Mn4Y8Ba5O21 (I4/m, tetragonal) was studied in r2SCAN, where its bulk modulus equals 125 GPa.

CaB2C6 (Cmmm, orthorhombic) was studied in r2SCAN, where its bulk modulus equals 138 GPa.

TiScAs (P4/nmm, tetragonal) was studied in r2SCAN, where its bulk modulus equals 114 GPa.

Within r2SCAN, RuGaO4 (P2/c, monoclinic) is found to have a bulk modulus of 223 GPa.

Within r2SCAN, Al3PdLa (I4mm, tetragonal) is found to have a bulk modulus of 90 GPa.

Within r²SCAN+U, cubic hafnium pyrovanadate (Pa-3, cubic) is found to have a bulk modulus of 78 GPa.

InReZr2 (Fm-3m, cubic) was studied in r2SCAN, where its bulk modulus equals 152 GPa.

CaMgSi (Pnma) was studied in r2SCAN, where its bulk modulus equals 53 GPa.

Y3GaO (Cmcm) was studied in r2SCAN, where its bulk modulus equals 86 GPa.

Nb5V (C2/m) was studied in r2SCAN, where its bulk modulus equals 161 GPa.

Within r²SCAN+rVV10, rhombohedral tin telluride is found to have a bulk modulus of 37 GPa. As measured, SnTe (cubic, Fm-3m) has a bulk modulus of 43.5 GPa (300 K).

CdBa (Pm-3m, cubic) was studied in r2SCAN, where its bulk modulus equals 22 GPa.

CrPtO4 (I4_1md, tetragonal) was studied in r²SCAN+U, where its bulk modulus equals 245 GPa.

Within r2SCAN, tellurium (P3_121, trigonal) is found to have a bulk modulus of 16 GPa. Experiment gives it a bulk modulus of 23 GPa (measurement temperature between 1 and 300 K).

Ga3Ti5 (I4/mcm, tetragonal) was studied in r2SCAN, where its bulk modulus equals 119 GPa.

Within r2SCAN, SnGaCuSe4 (I-4, tetragonal) is found to have a bulk modulus of 39 GPa.

Within r2SCAN, Fe3Ta4 (P6/mmm, hexagonal) is found to have a bulk modulus of 199 GPa.

Ir2Fe3 (C2/m, monoclinic) was studied in r2SCAN, where its bulk modulus equals 223 GPa.

Within r2SCAN, AgZr2Mg (P4/mmm, tetragonal) is found to have a bulk modulus of 81 GPa.

VCa6O8 (Fm-3m, cubic) was studied in r2SCAN, where its bulk modulus equals 116 GPa.

Within r2SCAN, InFeMn7Nb3 (P3m1, trigonal) is found to have a bulk modulus of 99 GPa.

Hf4C3 (R-3m, rhombohedral) was studied in r2SCAN, where its bulk modulus equals 183 GPa.

Within r2SCAN, Tl2MoCl6 (I4/mmm) is found to have a bulk modulus of 19 GPa.

Within r2SCAN, L10 InMg is found to have a bulk modulus of 48 GPa.